* α-cristobalite SiO2(101) with 4.9 single silanols per nm², reaction O-H* + HfCp(NMe2)3 → O-Hf(NMe2)3* + CpH (first ligand exchange), 1.63 nm² cell: ωB97M-V//r2SCAN+rVV10 (remark: not checked against measurements; includes a rearrangement after desorption; other bonds change too) E_des of the gaseous product -0.70 eV
* Cl/Ge(110), reaction P(SiH3)3(g) + Cl* → P(SiH3)2* + SiH3Cl(g) (exchange with a surface group; the two bonds swap partners) at a surface Ge atom, slab model with a 1.36 nm² lateral cell: RPBE//r2SCAN+rVV10 (remark: not checked against measurements; includes a rearrangement after desorption; includes the strain of a crowded layer) E_des of the gaseous product -3.07 eV
* amorphous InGaZnO₄ slab with an areal density of 6.9 OH per nm², etch step *In + *OH + HI(g) → *In-I + H2O(g) (HI turning OH into H2O, with its I going to In), periodic surface cell, 1.16 nm² in area: ωB97M-V//r2SCAN+rVV10 (remark: not checked against measurements; a better way to the gas may need less; one patch of a glass that a learned potential made; the surface is metastable, as it has a lower form) desorption energy (E_des) of the gas-phase product 0.47 eV
* Mo(110), with half a layer of O in threefold hollows (2×1), etch step *Mo + *OH + HF(g) → *Mo-F + H2O(g) (HF turning OH into H2O; once the site has reacted with 1 HF), 1.12 nm² cell: rev-vdW-DF2//r2SCAN+rVV10 (remark: not checked against measurements; a better way to the gas may need less) desorption energy (E_des) of the gas-phase product 0.68 eV
* AlN(101̄0), outermost Al atoms each bonded to one NH₂, outermost N atoms each bonded to one H, reaction N-H* + ZrCp(NMe2)3 → N-Zr(C5H5)(NMe2)2* + HNMe2 (first ligand exchange), slab model with a 0.93 nm² lateral cell: ωB97M-V//r2SCAN+rVV10 (remark: not checked against measurements; includes a rearrangement after desorption) E_des of the gaseous product -0.17 eV
* bare (001) face of tetragonal-phase SrTiO₃, terminated by a SrO plane, etch step *OH + *OH → *O + H2O(g) (H2O forming from OH and a neighbouring OH; once the site has reacted with 2 HF), periodic surface cell, 1.21 nm² in area: ωB97M-V//r2SCAN+rVV10 (remark: not checked against measurements; a better way to the gas may need less) desorption energy (E_des) of the gas-phase product 1.08 eV
* β-Si₃N₄(0001) with mixed NH₂ (6.0 per nm²) and NH (6.0 per nm²) termination, reaction N-H* + Hf(NEtMe)4 → N-Hf(NEtMe)3* + HNEtMe (first ligand exchange), slab model with a 1.50 nm² lateral cell: HSE06-D3(BJ)//r2SCAN+rVV10 (remark: not checked against measurements; includes a rearrangement after desorption) E_des of the gaseous product -0.22 eV
* hydroxylated m-HfO₂(1̄11) with 2.3 terminal and 2.3 bridging OH groups per nm², reaction O-H* + GaEt3 → O-GaEt2* + C2H6 (first ligand exchange), slab model with a 1.31 nm² lateral cell: ωB97M-V//r2SCAN+rVV10 (remark: not checked against measurements; includes a rearrangement after desorption; other bonds change too) E_des of the gaseous product -0.68 eV
* Si(100)-(2×1), with one H on each dimer atom, etch step (*Si)SiF3 + HCl(g) → *SiH + SiClF3(g) (HCl breaking the last Si-Si back bond; once the site has reacted with 2 HF), 1.18 nm² cell: rev-vdW-DF2//r2SCAN+rVV10 (remark: not checked against measurements; a better way to the gas may need less; other bonds change too; the product probably lies well above its usual form) desorption energy (E_des) of the gas-phase product 0.30 eV
* bare TiN(100), etch step *NH2 + *NH → *N + NH3(g) (NH3 forming from NH2 and a neighbouring NH; once the site has reacted with 3 HCl), 1.16 nm² cell: RPBE//r2SCAN+rVV10 (remark: not checked against measurements; its electronic state is in doubt) desorption energy (E_des) of the gas-phase product 0.68 eV
* Si(001) surface with a 2×1 surface unit cell and Cl termination, reaction PH3(g) + Cl* → PH2* + HCl(g) (exchange with a surface group; the two bonds swap partners) at a surface Ge atom next to Ge, slab model with a 2.36 nm² lateral cell: ωB97M-V//r2SCAN+rVV10 (remark: not checked against measurements; includes a rearrangement after desorption) E_des of the gaseous product -0.25 eV
* otherwise clean Si(001)-2×1 with one Sn atom substituted at the nearest equivalent top-layer site that is not bonded to the site, reaction H* + H* → H2(g) (recombinative desorption) at neighbouring atoms of two dimers in one row (Si-H and Si-H), slab model with a 2.36 nm² lateral cell: rev-vdW-DF2//r2SCAN+rVV10 (remark: not checked against measurements; a bare dimer is flat rather than buckled in some state; includes a rearrangement after desorption) E_des of the gaseous product -0.50 eV
* F-covered Pt(111) (8.4 F atoms per nm² on the terrace), etch step *PtF5 + *F → PtF6(g) (the Pt is an adatom, and takes F from the terrace), periodic surface cell, 1.07 nm² in area: r2SCAN+rVV10 (remark: not checked against measurements; its electronic state is in doubt; the open-shell product is less sure) desorption energy (E_des) of the gas-phase product 2.75 eV
* W(110) with 0.9 Cl per nm² on its terrace, etch step *WCl3 + *Cl → WCl4(g) (the W is an adatom, and takes Cl from the terrace), 1.13 nm² cell: r2SCAN+rVV10 (remark: not checked against measurements; a structure isn't fully relaxed; the open-shell product is less sure) negative of the adsorption energy of the gaseous product in its most stable adsorbed form found 5.56 eV
* chlorine-passivated silicon (001) 2×1 surface with one buried P atom just under the reaction site, reaction H(g) + Cl* → HCl(g) (abstraction by a radical) at a surface Si atom, slab model with a 2.36 nm² lateral cell: HSE06-D3(BJ)//r2SCAN+rVV10 (remark: not checked against measurements) E_des of the gaseous product 0.15 eV
* disordered RuO₂ adlayer on Ru(0001) with surface OH coverage of 3.8 per nm² (model of native RuOx on Ru), reaction O-H* + MoF6 → O-MoF5* + HF, 1.57 nm² of surface per supercell: r2SCAN+rVV10 (remark: not checked against measurements; one patch of a glass that a learned potential made; the reference surface relaxed to a lower form) product desorption energy 0.70 eV